Computed values

compound & symmetry & case & method & remark & result \\
\hline
LaCoC & P4$_2$/mmc & - & r2SCAN+rVV10 & - & magnetization M 0.00 μB per atom \\
NbRhSi & Pnma & - & r2SCAN meta-GGA & - & width of the photon-energy interval showing hyperbolic behaviour 0.00 eV; chroma √(a*² + b*²) 3; lightness L* 79; a* (CIE 1976 L*a*b*) 1; CIELAB yellow-blue coordinate b* 3; minimum plasma frequency over polarization directions 1.66 eV \\
Zr$_2$NbH$_2$ & I4/mmm & - & isotropic Eliashberg theory in PBEsol & - & superconducting critical temperature T$_c$ from the isotropic Eliashberg equations 6.4 K \\
V2AlC MAX phase & P63/mmc & - & r2SCAN+rVV10 & - & current spin polarization P (majority minus minority) 0.0 %; rms Fermi velocity 3.50 10⁵ m/s; smallest principal value of the plasma frequency tensor 2.17 eV; resistivity × mean free path (ρλ) 11.6 10⁻¹⁶ Ω m²; (ρλ)_min (best transport axis) 8.8 10⁻¹⁶ Ω m²; resistivity × electron MFP, worst axis 33.5 10⁻¹⁶ Ω m² \\
Li2HfWO6 & R3 & - & HSE06 hybrid DFT & - & calculated smallest direct gap 4.74 eV; calculated band gap in the presence of spin-orbit coupling 4.53 eV \\
La2GeCl2 & R-3m & - & r2SCAN+D4 & - & mass density 4.49 g cm⁻³; E$_{compound}$ − E$_{competing}$ phases 13 meV atom⁻¹ \\
Ca(SCN)Cl & Pnma & - & r2SCAN+rVV10 & - & minimum optical vibrational frequency 64 cm^-1; frequency of the highest optical mode at the Γ point (LO–TO splitting included) 2148 cm^-1; total width of the hyperbolic bands 120 cm^-1; lowest IR-active phonon frequency 149 cm^-1 \\
Cs$_4$MgGe$_3$Cl$_{12}$ & R3m & - & r2SCAN+rVV10 & without LO-TO splitting & highest Γ-point phonon frequency 305 cm^-1 \\
N$_3$Br & Pm & - & r2SCAN meta-GGA & - & mass density 1.89 g cm⁻³; E$_{compound}$ − E$_{competing}$ phases 861 meV atom⁻¹; cohesive energy of the solid 3.07 eV atom⁻¹ \\
CaOsCdH$_6$ & F$\bar{4}$3m & - & r2SCAN+D3 & - & volume per atom 9.5 Å^3/atom \\
Sn$_3$OS$_2$ & Cmcm & - & r2SCAN+rVV10 & or more & maximum eigenvalue of the hole effective-mass tensor 50 m_0 \\
Ta2FeH2 & I4/mmm & double counting: fixed, kelvin: 600 & PBEsol+DMFT at 600 K with a fixed double counting, paramagnetic & - & DMFT-calculated electronic gap of the paramagnet 0.0 eV; m*/m$_{band}$ (DMFT) 3.1; linear specific-heat coefficient γ (DMFT, per f.u.) 36.6 mJ/(mol K²); largest long-lived local moment along one axis in paramagnetic DMFT 1.2 μB; maximum DMFT instantaneous local moment √⟨m_z²⟩ 2.00 μB \\
BaBC$_3$N$_3$ & R$\bar{3}$c & gap: HSE06, wavelength: 589, thickness: 500 & r2SCAN meta-GGA & - & calculated E$_P$ at the smallest direct gap 0.56 eV \\
Zr$_6$MoBi$_2$ & P$\bar{6}$2m & - & anisotropic Eliashberg theory in PBEsol & - & T$_c$ obtained by solving the anisotropic Eliashberg equations 1.3 K \\
Ba$_5$Hf$_3$Sb$_2$O$_{15}$ & Cmcm & - & HSE06 hybrid DFT & - & calculated bandgap 3.27 eV \\
NaPaXe2Br6 & Fm-3m & - & r2SCAN+rVV10 & - & E$_{form}$ -1.32 eV atom⁻¹ \\
NaGeAsTe$_3$ & P3m1 & - & r2SCAN+rVV10 & - & magnetization M 0.00 μB per atom \\
LiTlS & P4/nmm & - & r2SCAN+rVV10 & - & CBM effective mass 0.28 m_0 \\
In$_4$TeSe$_3$ & P3m1 & - & r2SCAN+rVV10 & - & electron density-of-states effective mass 0.12 m_0; minimum directional electron effective mass 0.09 m_0; effective electron mass m$_n$* in the direction of largest mass 0.15 m_0; energy separation to the next conduction band at the CBM 1.16 eV; hole DOS mass 0.68 m_0; minimum eigenvalue of the hole effective-mass tensor 0.11 m_0 \\
KMn2SbSe & Cmcm & - & HSE06 hybrid DFT & - & calculated smallest direct gap 1.96 eV \\
Ga$_4$Se$_3$S & R3m & - & r2SCAN+rVV10 & - & E$_{form}$ -0.69 eV atom⁻¹ \\
CaMgRhH6 & F-43m & - & anisotropic Eliashberg theory in r2SCAN & - & Tc within anisotropic Migdal-Eliashberg theory at the r2SCAN level 40.5 K \\
PbLaO$_2$I & Cmcm & - & HSE06 hybrid DFT & - & ε$_s$ 20.1 \\
Nb4BAs3 & R3m & - & PET-MAD, harmonic, on a structure that the potential relaxed and DFT didn't & - & wavenumber of the lowest-lying q = 0 optical phonon computed with an ML potential (negative for an unstable mode) 107 cm^-1; highest Γ-point phonon frequency without LO-TO splitting (machine-learning potential) 599 cm^-1; MLIP-predicted frequency of the softest cell-doubling mode (negative for an unstable mode) 57 cm^-1; wavenumber of the largest imaginary mode from a machine-learned force field (written as negative, 0 if absent) 0 cm^-1; maximum phonon frequency (machine-learning potential) 622 cm^-1; average vibrational frequency calculated with a machine-learned force field 243 cm^-1 \\